Task: estimate the DFT (r2SCAN) result for Pu2Rh2In (P4/mbm).
Answer: cell volume per atom 21 Å³ per atom

Q: What does PET-OMat-S (machine-learned potential) give for PdIn3 (Pmmn)?
A: The cell volume per atom is 23 Å³ per atom.

Q: What does DFT-PBEsol give for Sc2Cu6Ge (C2/m) (external pressure of 3 GPa)?
A: The cell volume per atom is 14 Å³ per atom.

Task: estimate the Stillinger-Weber (force field) result for Cd5S4Se (R3m) (under biaxial strain of +1% in the (0001) plane).
Answer: cell volume per atom 26 Å³ per atom

Q: What does MACE-MPA-0 (machine-learned potential) give for Cd3Pb5O8 (Cm)?
A: The cell volume per atom is 19 Å³ per atom.

Q: What does N12 give for Pb2CdSnTe4 (P2/m)?
A: The cell volume per atom is 32 Å³ per atom.

Task: estimate the DFT (r2SCAN) result for SnMgS2 (I-42d).
Answer: cell volume per atom 27 Å³ per atom

Task: estimate the DFT-PBEsol result for CrFe2Cu (I4/mmm) (remark: doubtful).
Answer: cell volume per atom 11 Å³ per atom

Q: What does GAM give for Sr2CuZn2Sb3 (P63/mmc) (at 0.5 GPa)?
A: The cell volume per atom is 28 Å³ per atom.

Task: estimate the DFT-PBEsol result for NdBiSbO4Cl (I4/mmm).
Answer: cell volume per atom 16 Å³ per atom

Task: estimate the MACE-MPA-0+D3(BJ) (machine-learned potential) result for HfZrVS6 (P3m1).
Answer: cell volume per atom 20 Å³ per atom

Q: What does DFT-PBEsol give for NiBiNO (P4/nmm) (external pressure of 12 GPa)?
A: The cell volume per atom is 12 Å³ per atom.